Simulation summary

r2SCAN+rVV10 gives C18H16N2O2 (space group P-1) a n(N 2p) per atom summed over filled states of 3.6 and a N 2p-band center vs. VBM (occupied states) of -4.48 eV.

r2SCAN meta-GGA gives Ac4 Ce1 N5 (space group I4) an absolute value of the spin moment μS at the Ce site (SOC included) of 0.66 μ_B.

r2SCAN meta-GGA predicts that Ga1 Ir6 Ru1 (space group P4/mmm) has a real part of the dielectric constant at a wavelength of 633 nm of -17 and an ε2 at 633 nm of 48.

r2SCAN meta-GGA predicts that the 197Au Mössbauer spectrum of Au1 Hf1 Zn2 (space group F-43m) has an electric quadrupole splitting at the gold nucleus of 0.00 mm/s.

r2SCAN meta-GGA gives Co1 Ge1 Ti1 (space group P-62m) a ρ × λ (worst axis) of 179 ×10⁻¹⁶ Ω m².

r2SCAN meta-GGA predicts that F7 Rb2 Tl1 Zn2 (space group I4/mmm) has an enthalpy of formation of -2.65 eV/atom.

r2SCAN meta-GGA predicts that Zr4Nb2Ge3C3 (space group C2/c) has a calculated VBM–CBM gap of 0.00 eV.

r2SCAN+rVV10 predicts that Pa2 Pb2 Se7 (space group Imm2) has an enthalpy of formation of -1.17 eV/atom.